Calculated properties

Ta2Ag (P4/nmm) by GGA-PBEsol (remark: without LO-TO splitting) -> top optical phonon 182 cm-1